DFT results

compound & symmetry & system & theory & energy of formation [eV] \\
\hline
La₂MnRh₃Ge₄ & P4̄m2, No. 115 & neutral v_La, La-rich & r2SCAN & 4.0 \\
CoNi₃Si₈ & Pm3̄m, No. 221 & neutral v_Co, Co-rich & r2SCAN & 3.5 \\
ferroelectric strontium bismuth tantalate & - & neutral v_Ta, Ta-rich & r2SCAN & 15.4 \\
painite (CaAl₉ZrO₁₅(BO₃)) & - & neutral v_Ca, Ca-rich & r2SCAN & 10.2 \\
layered double perovskite BaLaCo₂O₆ & - & neutral v_Ba, Ba-rich & r2SCAN+U & 8.6 \\
Pt₃Ga₇ & Im3̄m, No. 229 & neutral v_Pt, Pt-rich & r2SCAN & 2.6 \\
Mg3ZnS4 & P-43m & neutral Zn vacancy, Zn-rich & r2SCAN & 5.3 \\
YFe₂Si₂ & I4/mmm, No. 139 & neutral v_Si, Si-rich & r2SCAN & 3.1 \\
InSb₂Te₄ & R3̄m, No. 166 & neutral v_In, In-rich & r2SCAN+rVV10 & 0.3 \\
Y₂AlGe₃ & Pnma, No. 62 & neutral v_Ge, site 4c at 0.03 0.25 0.68, Ge-rich & r2SCAN & 0.6 \\
perovskite copper selenite & - & neutral v_O, site 8d at 0.21 0.07 0.58, O-rich & r2SCAN & 2.0 \\
Ba₃Al₄O₉ & P1̄, No. 2 & neutral v_Ba, site 2i at 0.3 0.22 0.46, Ba-rich & r2SCAN & 9.4 \\
MnFe3 & P63/mmc & neutral Fe vacancy, site 6g at 0.5 0 0, Fe-rich & r2SCAN & 1.6 \\
MgB7 & Imma & neutral B vacancy, site 8h at 0 0.08 0.18, B-rich & r2SCAN & 3.4 \\
Li₇NbO₆ & R3, No. 146 & neutral v_O, site 9b at 0.05 0.68 0.1, O-rich & r2SCAN & 6.9 \\
Ba₂Zn₂F₉ & Pnma, No. 62 & neutral v_Zn, site 4c at 0.08 0.25 0.74, Zn-rich & r2SCAN & 8.7 \\